Calculations on BN (P63mc) (wurtzite structure, in tension along [2-1-10], other stresses relaxed) with HSE06 on r2SCAN geometries (remark: past the first instability in r2SCAN; on a coarse k-mesh that may miss the band edges) yield a band-gap energy at the highest point of the r2SCAN stress–strain curve of 3.87 eV.
Calculations on tetragonal MgF2 (P4_2/mnm) (rutile-type, (110)[001] shear, all other stress components relaxed) with r2SCAN (remark: on a k-mesh that may miss the band edges) yield a theoretical band gap at 17.5% shear strain of 7.74 eV, a theoretical band gap at 21% shear strain of 7.61 eV, a theoretical band gap at 24.5% shear strain of 7.48 eV and a theoretical band gap at 28% shear strain of 7.36 eV.
Calculations on cubic SiC (F-43m) ([111] compression with full transverse and shear relaxation) with HSE06 on r2SCAN geometries (remark: on a coarse k-mesh that may miss the band edges) yield a band-gap energy at the highest point of the r2SCAN stress–strain curve of 0.00 eV.
With HSE06 on r2SCAN geometries, we obtain for CdTe (F-43m) (in hydrostatic tension) (remark: past the first instability in r2SCAN; on a coarse k-mesh that may miss the band edges) a band-gap energy at the highest point of the r2SCAN stress–strain curve of 0.28 eV.